Relaxed structures from a DFT study of interstitial O near the interface of Al2O3 on Ga-terminated GaAs(001)

They can include metastable forms and reference structures, such as a clean host or a free molecule. Learned potentials proposed many of the starting structures, and made any amorphous part.

A periodic cell (Al56As48Ga56H2O96, charge -2), relaxed in HSE06:
258
Lattice="11.3358 0 0 0 11.3358 0 -0.0466 0.1965 31.2178" pbc="T T T"
Ga 8.124 2.846 0.191
Ga 2.607 8.808 0.197
Ga 11.33 11.101 0.295
Ga 5.311 0.495 0.449
Ga 5.532 5.301 0.392
Ga 2.871 2.952 0.851
As 9.826 4.303 1.389
As 6.869 7.136 1.467
As 1.292 7.162 1.491
As 9.696 9.834 1.574
As 1.273 1.392 1.746
As 4.104 10.099 1.667
As 7.003 1.496 1.848
As 4.29 4.31 2.15
Ga 8.443 5.751 2.868
Ga 11.223 2.97 2.981
Ga 11.234 8.601 2.966
Ga 5.606 8.667 2.972
Ga 2.678 5.867 3.078
Ga 8.558 11.341 3.068
Ga 2.735 0.098 3.185
Ga 5.743 2.885 3.398
As 9.842 7.139 4.408
As 9.85 1.56 4.481
As 1.31 4.357 4.47
As 4.183 7.258 4.454
As 1.316 9.963 4.508
As 7.03 10.004 4.482
As 4.179 1.473 4.625
As 7.153 4.44 4.565
Ga 11.27 0.11 5.874
Ga 2.738 2.954 5.929
Ga 5.603 5.817 5.875
Ga 11.235 5.762 5.887
Ga 8.44 8.549 5.861
Ga 2.775 8.621 5.923
Ga 5.625 0.048 5.964
Ga 8.496 2.957 5.955
As 1.34 1.503 7.349
As 7.041 1.527 7.339
As 4.199 4.379 7.308
As 1.346 7.181 7.317
As 7.018 7.185 7.348
As 9.856 10.005 7.289
As 9.883 4.355 7.387
As 4.191 9.998 7.383
Ga 8.467 0.089 8.724
Ga 5.605 2.947 8.739
Ga 2.784 5.786 8.731
Ga 11.279 8.617 8.738
Ga 2.772 0.095 8.771
Ga 11.277 2.916 8.78
Ga 8.43 5.757 8.766
Ga 5.614 8.593 8.784
As 1.38 4.351 10.139
As 4.204 1.517 10.168
As 9.859 1.482 10.198
As 7.018 4.34 10.205
As 4.18 7.193 10.2
As 9.851 7.197 10.16
As 1.362 10.009 10.212
As 7.057 10.029 10.159
Ga 11.304 5.779 11.531
Ga 5.647 0.101 11.574
Ga 11.294 0.1 11.643
Ga 2.763 2.928 11.559
Ga 8.414 2.872 11.616
Ga 5.613 5.792 11.611
Ga 8.446 8.613 11.596
Ga 2.777 8.597 11.667
As 9.909 4.322 12.912
As 1.389 1.544 13.043
As 4.156 4.351 12.954
As 1.333 7.131 13.046
As 7 7.257 13.035
As 4.266 10.045 13.022
As 9.888 9.977 13.047
As 7.003 1.467 13.094
Ga 8.503 5.764 14.243
Ga 2.899 0.167 14.425
Ga 5.501 2.954 14.405
Ga 11.293 2.998 14.439
Ga 2.787 5.712 14.45
Ga 11.312 8.585 14.505
Ga 8.445 11.32 14.487
Ga 5.558 8.619 14.578
As 7.004 4.452 15.584
As 9.885 1.496 15.791
As 9.848 7.038 15.837
As 1.593 9.972 15.771
As 4.008 7.222 15.881
As 4.132 1.645 15.983
As 1.374 4.32 15.968
As 7.101 9.957 16.072
Ga 8.235 2.892 16.899
Ga 0.24 0.197 16.975
Ga 5.625 5.856 17.039
Ga 5.834 0.4 17.224
Ga 0.18 5.974 17.363
Ga 8.214 8.027 17.357
Ga 2.402 2.718 17.62
Ga 2.641 8.615 17.71
O 7.014 1.772 17.884
O 0.914 7.688 17.906
H 5.028 4.803 18.028
O 6.662 7.187 17.956
O 1.302 1.237 18.182
O 11.189 10.402 18.412
O 8.731 3.672 18.462
O 4.31 8.389 18.633
O 4.816 11.236 18.682
Al 11.12 8.705 18.833
O 11.262 5.068 18.949
O 9.441 8.012 18.854
O 2.87 3.866 18.994
O 2.342 10.002 19.208
Al 7.553 2.42 19.51
Al 5.809 7.608 19.573
Al 1.112 11.299 19.568
Al 10.041 3.842 19.704
Al 4.051 9.741 19.795
Al 5.229 0.779 20.113
O 6.39 3.768 20.07
Al 4.358 4.033 20.136
Al 1.364 4.748 20.201
O 6.937 0.739 20.323
O 9.131 2.279 20.319
O 4.885 6.044 20.262
O 1.824 6.601 20.321
O 0.346 3.15 20.364
O 7.352 6.878 20.382
O 6.092 9.298 20.418
Al 8.88 7.691 20.574
O 0.019 8.627 20.591
O 4.357 2.212 20.702
O 10.879 11.308 20.733
Al 7.265 5.167 20.808
O 9.055 4.864 20.867
O 1.845 0.888 21.016
Al 3.415 6.702 21.056
O 3.861 8.433 21.138
O 8.76 9.373 21.089
Al 7.343 10.484 21.228
O 4.293 11.002 21.16
O 3.011 4.631 21.275
Al 9.722 1.114 21.392
Al 0.509 7.06 21.468
Al 10.434 9.821 21.581
Al 0.885 2.206 21.716
O 0.318 5.243 21.725
Al 3.388 1.145 21.806
O 9.934 7.085 21.941
O 8.563 0.214 22.275
Al 5.008 9.217 22.297
Al 9.979 5.235 22.421
O 6.792 5.186 22.512
O 10.751 1.834 22.639
O 2.118 2.772 22.865
O 3.467 6.545 22.903
O 6.507 10.274 22.864
O 6.029 7.843 23.002
Al 2.914 4.527 23.072
O 0.987 7.651 23.078
O 6.669 2.073 23.22
Al 5.372 6.161 23.233
O 9.007 3.82 23.302
O 10.818 9.801 23.265
O 3.972 0.775 23.416
Al 7.225 3.752 23.488
O 4.627 4.355 23.452
O 3.69 9.356 23.602
Al 7.693 0.34 23.838
Al 10.558 7.624 23.882
Al 2.578 7.878 23.885
Al 9.857 2.468 24.037
O 10.516 5.824 24.063
Al 7.202 8.881 24.051
Al 5.319 1.568 24.207
O 1.491 0.672 24.334
O 8.814 8.052 24.295
Al 0.359 10.646 24.521
Al 3.044 10.863 24.457
Al 1.559 2.633 24.666
O 2.128 4.451 24.692
O 8.168 10.27 24.841
O 8.755 1.439 24.881
O 11.175 3.128 24.946
O 5.184 6.228 24.967
O 1.76 9.638 25.017
O 6.747 4.128 25.129
O 6.378 0.534 25.216
Al 4.944 4.399 25.24
O 4.558 2.609 25.352
Al 10.773 4.829 25.466
O 6.054 8.932 25.535
O 2.305 7.134 25.581
O 10.999 8.204 25.576
Al 9.417 9.242 25.621
O 10.585 10.72 25.876
O 3.971 11.365 25.919
Al 5.78 7.292 26.174
Al 1.298 8.441 26.262
Al 5.641 10.491 26.322
O 2.023 2.299 26.408
Al 2.285 5.427 26.372
Al 7.79 1.107 26.46
Al 3.698 1.714 26.549
O 9.357 4.836 26.479
O 7.34 6.539 26.472
O 3.917 4.715 26.625
Al 7.575 4.515 26.661
O 0.545 5.163 26.795
O 7.82 2.726 27.13
O 8.828 8.921 27.287
O 4.676 7.225 27.54
Al 8.333 7.257 27.64
Al 10.564 11.121 27.571
O 6.651 11.444 27.613
O 2.108 9.036 27.75
O 9.043 0.605 27.844
Al 0.865 2.309 27.801
O 4.829 9.819 27.815
O 6.223 4.772 27.861
O 0.742 0.57 28.035
O 4.405 1.695 28.145
O 10.661 3.058 28.092
Al 10.35 5.12 28.12
O 9.988 6.917 28.121
Al 4.501 5.518 28.17
Al 3.76 8.508 28.346
O 2.661 5.635 28.372
Al 8.951 2.732 28.495
O 11.109 9.749 28.521
Al 4.916 11.324 28.696
O 8.693 4.506 28.925
Al 9.902 8.595 28.928
Al 1.512 10.4 28.905
O 1.953 2.906 29.067
Al 7.74 11.41 29.215
O 7.553 7.063 29.274
O 3.093 11.327 29.262
Al 7.018 5.29 29.375
Al 3.214 1.751 29.472
Al 1.768 4.711 29.543
O 0.094 5.287 29.621
O 8.44 9.783 29.732
O 5.159 5.695 29.843
O 8.271 1.842 29.913
O 3.532 8.445 30.031
O 6.039 11.427 30.066
H 10.722 0.841 30.351
O 9.937 7.774 30.586
O 1.234 10.151 30.687
Ga 8.078 8.236 30.788
O 3.997 2.001 31.009
O 6.983 4.466 30.977
O 2.261 4.587 31.159
Ga 10.914 6.24 31.156

A periodic cell (Al56As48Ga56H2O96, charge -2), relaxed in HSE06:
258
Lattice="11.3358 0 0 0 11.3358 0 -0.0466 0.1965 31.2178" pbc="T T T"
Ga 8.146 2.904 0.125
Ga 8.608 8.636 0.167
Ga 2.617 8.83 0.198
Ga 5.6 5.404 0.336
Ga 0.111 11.232 0.276
Ga 5.311 0.506 0.439
Ga 2.937 3.011 0.834
As 9.825 4.332 1.392
As 6.965 7.241 1.436
As 1.311 7.165 1.485
As 9.886 10.043 1.734
As 4.126 10.104 1.673
As 1.343 1.459 1.776
As 7.006 1.557 1.805
As 4.357 4.402 2.11
Ga 8.432 5.787 2.863
Ga 11.231 3.013 2.973
Ga 5.631 8.649 2.969
Ga 11.315 8.556 3.03
Ga 8.47 0.105 3.128
Ga 2.703 5.887 3.076
Ga 2.776 0.11 3.192
Ga 5.753 2.933 3.375
As 9.846 7.15 4.421
As 9.869 1.594 4.487
As 1.33 4.38 4.468
As 4.194 7.278 4.466
As 1.347 9.992 4.526
As 7.02 10.014 4.497
As 4.204 1.51 4.617
As 7.168 4.464 4.567
Ga 11.278 0.129 5.883
Ga 2.752 2.975 5.928
Ga 5.614 5.833 5.878
Ga 11.258 5.781 5.893
Ga 2.797 8.638 5.94
Ga 8.457 8.577 5.872
Ga 5.634 0.084 5.972
Ga 8.507 2.985 5.962
As 1.354 1.523 7.347
As 7.058 1.55 7.344
As 4.21 4.396 7.311
As 1.361 7.2 7.325
As 7.03 7.205 7.347
As 9.87 10.026 7.298
As 9.9 4.377 7.39
As 4.206 10.025 7.388
Ga 8.476 0.108 8.731
Ga 5.614 2.965 8.744
Ga 2.796 5.8 8.736
Ga 11.291 8.631 8.746
Ga 2.779 0.112 8.776
Ga 11.288 2.932 8.782
Ga 8.44 5.775 8.768
Ga 5.627 8.611 8.787
As 1.39 4.364 10.139
As 4.213 1.532 10.168
As 9.871 1.498 10.199
As 7.029 4.355 10.204
As 4.191 7.208 10.199
As 9.86 7.211 10.162
As 1.372 10.024 10.215
As 7.067 10.044 10.161
Ga 11.311 5.789 11.532
Ga 5.653 0.111 11.575
Ga 11.3 0.111 11.647
Ga 2.77 2.938 11.561
Ga 8.421 2.883 11.618
Ga 5.62 5.804 11.612
Ga 8.453 8.623 11.599
Ga 2.784 8.607 11.669
As 9.917 4.33 12.91
As 1.395 1.552 13.042
As 4.163 4.36 12.951
As 1.339 7.139 13.043
As 7.007 7.266 13.033
As 9.894 9.985 13.047
As 4.273 10.053 13.019
As 7.009 1.475 13.092
Ga 8.507 5.769 14.241
Ga 2.902 0.169 14.424
Ga 5.503 2.959 14.403
Ga 11.298 3.004 14.439
Ga 2.791 5.716 14.448
Ga -0.022 8.588 14.504
Ga 8.447 11.325 14.488
Ga 5.56 8.624 14.577
As 7.008 4.456 15.576
As 9.888 1.5 15.787
As 9.85 7.04 15.834
As 1.595 9.972 15.766
As 4.007 7.23 15.873
As 4.135 1.645 15.976
As 1.38 4.321 15.966
As 7.103 9.958 16.069
Ga 8.233 2.893 16.892
Ga 0.239 0.192 16.97
Ga 5.621 5.858 17.028
Ga 5.833 0.397 17.222
Ga 0.179 5.97 17.362
Ga 8.21 8.023 17.356
Ga 2.404 2.708 17.615
Ga 2.632 8.617 17.715
O 7.015 1.768 17.87
O 6.657 7.185 17.947
O 0.908 7.685 17.902
H 5.022 4.801 18.007
O 1.302 1.228 18.175
O 11.187 10.392 18.402
O 8.724 3.672 18.454
O 4.302 8.38 18.624
O 4.806 11.237 18.673
O 9.434 8.002 18.849
Al 11.112 8.697 18.833
O 11.254 5.061 18.944
O 2.874 3.855 18.981
O 2.34 9.993 19.203
Al 7.543 2.409 19.501
Al 5.799 7.598 19.568
Al 1.105 11.288 19.564
Al 10.033 3.833 19.698
Al 4.055 9.732 19.791
Al 5.216 0.774 20.111
O 6.379 3.755 20.057
Al 4.346 4.021 20.136
Al 1.35 4.741 20.203
O 6.926 0.732 20.31
O 9.124 2.267 20.303
O 4.869 6.029 20.253
O 1.808 6.594 20.319
O 0.338 3.141 20.353
O 7.34 6.865 20.372
O 6.086 9.292 20.391
Al 8.868 7.679 20.57
O 0.009 8.619 20.59
O 4.344 2.204 20.705
O 10.867 11.296 20.721
Al 7.254 5.154 20.796
O 9.044 4.851 20.859
O 1.834 0.876 21.007
Al 3.401 6.692 21.05
O 3.863 8.42 21.128
O 8.749 9.361 21.081
Al 7.33 10.47 21.216
O 4.283 10.993 21.152
O 2.989 4.616 21.265
Al 9.709 1.101 21.381
Al 0.492 7.05 21.468
Al 10.421 9.814 21.58
Al 0.873 2.194 21.707
O 0.304 5.23 21.723
Al 3.373 1.133 21.806
O 9.921 7.069 21.933
O 8.549 0.2 22.262
Al 4.991 9.199 22.307
Al 9.962 5.219 22.418
O 6.775 5.168 22.497
O 10.738 1.824 22.626
O 2.108 2.751 22.857
O 3.446 6.531 22.893
O 6.493 10.254 22.853
O 6.015 7.823 22.996
Al 2.895 4.51 23.063
O 0.967 7.636 23.079
O 6.65 2.042 23.201
Al 5.355 6.141 23.225
O 8.987 3.801 23.288
O 10.811 9.803 23.26
O 3.957 0.747 23.411
O 4.609 4.336 23.43
Al 7.203 3.725 23.463
O 3.669 9.334 23.599
Al 7.68 0.325 23.828
Al 10.543 7.604 23.886
Al 2.558 7.858 23.89
Al 9.846 2.455 24.027
Al 7.191 8.863 24.047
O 10.496 5.804 24.062
Al 5.303 1.543 24.2
O 1.478 0.656 24.336
O 8.808 8.048 24.28
Al 0.345 10.632 24.529
Al 3.027 10.842 24.46
Al 1.548 2.615 24.666
O 2.12 4.429 24.688
O 8.153 10.257 24.835
O 8.744 1.422 24.865
O 11.163 3.116 24.935
O 5.143 6.206 24.955
O 1.743 9.619 25.023
O 6.717 4.093 25.098
O 6.367 0.52 25.213
Al 4.917 4.376 25.222
O 4.528 2.587 25.331
Al 10.761 4.812 25.47
O 6.038 8.916 25.523
O 2.282 7.114 25.579
O 10.979 8.188 25.572
Al 9.399 9.23 25.623
O 10.571 10.701 25.885
O 3.963 11.345 25.914
Al 5.777 7.265 26.154
O 7.352 6.513 26.347
Al 1.274 8.418 26.268
Al 5.636 10.47 26.321
Al 7.78 1.096 26.448
O 2.009 2.269 26.41
Al 2.274 5.41 26.376
Al 3.688 1.693 26.542
O 9.343 4.823 26.485
Al 7.553 4.508 26.611
O 3.903 4.682 26.62
O 0.535 5.149 26.792
O 7.817 2.719 27.104
O 8.792 8.911 27.285
O 4.657 7.209 27.511
Al 8.323 7.205 27.572
Al 10.539 11.076 27.587
O 6.646 11.432 27.614
O 9.036 0.608 27.836
Al 0.862 2.27 27.804
O 6.225 4.756 27.826
O 2.093 9.016 27.751
O 4.819 9.805 27.813
O 0.723 0.53 28.049
O 4.397 1.678 28.137
O 10.67 3.031 28.074
Al 10.337 5.12 28.127
Al 4.506 5.502 28.149
O 9.995 6.912 28.104
Al 3.756 8.487 28.338
O 2.653 5.621 28.356
Al 8.959 2.718 28.462
O 11.063 9.704 28.547
Al 4.911 11.308 28.693
Al 9.787 8.562 28.939
Al 1.486 10.364 28.9
O 8.73 4.457 28.954
O 1.944 2.888 29.073
O 7.547 7.001 29.107
Al 7.74 11.444 29.218
Al 7.057 5.329 29.316
O 3.085 11.313 29.265
Al 3.211 1.736 29.465
Al 1.761 4.704 29.529
O 0.09 5.29 29.625
O 5.138 5.689 29.814
O 8.512 9.893 29.82
O 8.272 1.848 29.9
O 3.505 8.44 30.025
O 6.034 11.44 30.063
H 10.734 0.931 30.37
O 9.979 7.824 30.629
O 1.234 10.178 30.701
O 7.005 4.521 30.95
O 3.999 2.009 31
Ga 10.911 6.25 31.145
O 2.243 4.607 31.153

A periodic cell (Al56As48Ga56H2O96, charge +1, net moment 1 μB), relaxed in HSE06:
258
Lattice="11.3358 0 0 0 11.3358 0 -0.0466 0.1965 31.2178" pbc="T T T"
Ga 7.99 2.553 0.127
Ga 8.668 8.705 0.138
O 1.753 4.112 0.23
Ga 2.581 8.86 0.216
Ga 5.807 5.498 0.313
Ga 0.113 11.282 0.29
Ga 5.22 0.435 0.465
O 9.664 3.127 0.488
Ga 2.862 2.913 0.958
As 10.103 4.477 1.527
As 1.305 7.204 1.482
As 7.065 7.277 1.474
As 4.087 10.056 1.722
As 9.892 10.072 1.724
As 1.33 1.357 1.911
As 6.887 1.439 1.886
As 4.37 4.451 1.945
Ga 8.439 5.76 2.92
Ga 2.727 5.877 3.032
Ga 5.628 8.626 2.995
Ga 11.304 8.56 3.044
Ga 0.011 3.01 3.113
Ga 8.459 0.074 3.165
Ga 2.78 0.038 3.292
Ga 5.678 2.982 3.333
As 9.864 7.135 4.44
As 9.859 1.591 4.499
As 1.423 4.4 4.53
As 4.19 7.252 4.467
As 7.026 9.981 4.523
As 4.208 1.517 4.627
As 7.134 4.438 4.567
As 1.327 9.943 4.585
Ga 11.263 0.121 5.91
Ga 5.607 5.819 5.898
Ga 11.286 5.779 5.921
Ga 8.464 8.553 5.906
Ga 5.645 0.085 5.98
Ga 2.788 2.96 5.991
Ga 8.487 2.969 5.974
Ga 2.798 8.597 5.975
As 9.867 10.012 7.319
As 1.351 1.512 7.359
As 7.059 1.536 7.364
As 4.231 4.387 7.353
As 9.898 4.366 7.379
As 1.369 7.181 7.366
As 7.028 7.186 7.357
As 4.208 10.019 7.382
Ga 2.779 0.099 8.789
Ga 8.475 0.096 8.756
Ga 11.279 2.923 8.791
Ga 5.627 2.952 8.779
Ga 2.801 5.78 8.776
Ga 8.444 5.761 8.781
Ga 5.626 8.607 8.794
Ga 11.293 8.624 8.773
As 4.213 1.518 10.178
As 9.871 1.49 10.208
As 1.383 4.345 10.151
As 7.041 4.345 10.221
As 4.195 7.206 10.208
As 9.858 7.2 10.169
As 1.375 10.017 10.226
As 7.063 10.032 10.17
Ga 11.308 5.778 11.544
Ga 5.651 0.102 11.593
Ga 2.765 2.923 11.576
Ga 8.423 2.872 11.643
Ga 5.623 5.8 11.626
Ga 8.451 8.614 11.611
Ga 11.301 0.104 11.661
Ga 2.788 8.602 11.688
As 9.917 4.322 12.919
As 4.163 4.353 12.949
As 1.338 7.132 13.042
As 7.003 7.262 13.039
As 4.273 10.047 13.033
As 9.89 9.982 13.048
As 1.393 1.54 13.052
As 7.006 1.466 13.102
Ga 8.504 5.765 14.25
Ga 2.901 0.165 14.449
Ga 5.493 2.951 14.415
Ga 11.296 2.997 14.45
Ga 2.788 5.71 14.455
Ga 11.312 8.585 14.506
Ga 8.445 11.316 14.504
Ga 5.563 8.624 14.595
As 7 4.45 15.57
As 9.887 1.496 15.789
As 9.843 7.049 15.827
As 1.593 9.956 15.771
As 4.014 7.217 15.875
As 4.126 1.649 15.994
As 1.375 4.32 15.961
As 7.097 9.957 16.083
Ga 8.231 2.896 16.896
Ga 0.233 0.191 16.982
Ga 5.621 5.833 17.045
Ga 5.828 0.401 17.236
Ga 0.17 5.98 17.336
Ga 8.202 8.019 17.354
Ga 2.384 2.717 17.622
Ga 2.626 8.609 17.738
O 7.01 1.778 17.875
O 6.657 7.167 17.949
O 0.898 7.689 17.905
H 5.01 4.757 18.01
O 1.3 1.226 18.183
O 11.178 10.401 18.422
O 8.71 3.695 18.453
O 4.305 8.39 18.631
O 4.796 11.237 18.688
Al 11.09 8.699 18.817
O 11.255 5.076 18.919
O 9.418 8.001 18.856
O 2.835 3.881 18.999
O 2.333 9.979 19.215
Al 7.543 2.429 19.5
Al 5.803 7.608 19.548
Al 1.12 11.281 19.563
Al 10.028 3.871 19.683
Al 4.051 9.747 19.792
Al 5.205 0.79 20.115
O 6.38 3.772 20.065
Al 4.377 4.042 20.094
Al 1.376 4.75 20.136
O 4.903 6.041 20.21
O 6.917 0.754 20.305
O 9.134 2.296 20.297
O 0.342 3.164 20.34
O 1.874 6.595 20.285
O 7.33 6.896 20.393
O 6.065 9.306 20.408
Al 8.869 7.674 20.581
O -0.029 8.589 20.585
O 4.345 2.229 20.695
Al 7.225 5.185 20.806
O 10.895 11.266 20.767
O 9.037 4.906 20.854
O 1.851 0.879 20.993
Al 3.458 6.684 21.044
O 3.855 8.43 21.148
O 8.726 9.356 21.094
Al 7.323 10.491 21.19
O 4.276 11.014 21.175
Al 9.734 1.113 21.343
O 3.065 4.647 21.275
Al 0.562 7.064 21.411
O 0.294 5.285 21.641
Al 10.388 9.789 21.588
Al 0.891 2.201 21.662
Al 3.379 1.181 21.822
O 9.881 7.126 22.04
O 8.561 0.224 22.207
Al 5.019 9.254 22.258
Al 9.981 5.252 22.39
O 6.745 5.192 22.517
O 10.76 1.839 22.605
O 2.159 2.724 22.81
O 6.466 10.312 22.823
O 3.538 6.55 22.908
Al 2.971 4.468 23.032
O 1.045 7.67 23.013
O 6.037 7.857 23.028
O 6.665 2.102 23.252
O 9.011 3.845 23.303
Al 5.38 6.173 23.324
O 10.742 9.667 23.315
O 3.981 0.838 23.45
Al 7.22 3.785 23.506
O 4.62 4.369 23.61
O 3.717 9.391 23.592
Al 7.653 0.325 23.738
Al 10.646 7.604 23.822
Al 2.636 7.91 23.798
Al 9.83 2.447 23.988
O 10.628 5.81 24.016
Al 7.137 8.835 24.089
O 1.484 0.664 24.262
Al 5.332 1.604 24.267
Al 3.072 10.882 24.443
O 2.015 4.422 24.55
Al 0.378 10.642 24.458
Al 1.525 2.553 24.604
O 8.239 10.169 24.553
O 8.765 7.791 24.674
O 8.756 1.37 24.808
O 11.147 3.07 24.946
O 1.76 9.662 24.997
O 6.805 4.208 25.149
O 5.287 6.275 25.074
O 6.414 0.475 25.187
Al 4.999 4.443 25.399
Al 10.862 4.79 25.391
O 4.67 2.634 25.503
O 2.312 7.165 25.467
Al 9.476 9.362 25.489
O 11.011 8.151 25.562
O 6.106 8.936 25.613
O 10.609 10.749 25.805
O 3.978 11.382 25.919
Al 2.233 5.441 26.009
Al 1.322 8.446 26.222
O 9.384 5.123 26.317
Al 5.845 7.317 26.338
Al 7.788 1.122 26.386
O 2.014 2.284 26.362
Al 5.63 10.505 26.351
Al 8.95 7.075 26.494
Al 3.691 1.715 26.584
O 3.746 4.85 26.632
Al 7.597 4.549 26.711
O 0.616 5.21 26.729
O 7.327 6.487 26.815
O 7.91 2.756 26.994
O 8.871 8.889 27.08
Al 10.532 11.072 27.528
O 4.603 7.218 27.58
O 6.665 11.456 27.576
O 9.068 0.659 27.741
O 2.064 8.998 27.748
Al 0.843 2.287 27.76
O 6.033 4.509 27.794
O 4.795 9.82 27.82
O 0.685 0.543 28.004
O 10.653 3.144 27.981
O 9.92 6.894 27.997
Al 10.378 5.15 28.093
O 4.328 1.652 28.201
Al 4.499 5.521 28.245
Al 8.988 2.613 28.387
Al 3.723 8.518 28.376
O 10.993 9.692 28.499
O 8.597 4.481 28.695
Al 9.646 8.537 28.74
Al 4.778 11.283 28.754
Al 1.399 10.343 28.906
O 1.843 2.83 29.105
O 3.023 5.371 29.094
Al 7.634 11.396 29.159
Al 6.945 4.856 29.273
O 2.992 11.282 29.282
Al 3.116 1.709 29.512
O 0.096 5.356 29.572
O 5.678 6.02 29.726
O 8.393 9.81 29.685
O 8.158 1.756 29.758
Al 1.704 4.568 29.769
O 3.507 8.493 30.056
O 5.956 11.395 30.065
H 10.763 0.958 30.354
O 9.813 7.755 30.459
O 1.161 10.154 30.7
O 6.948 4.25 30.926
O 3.917 1.959 31.038
Ga 10.947 6.353 31.098
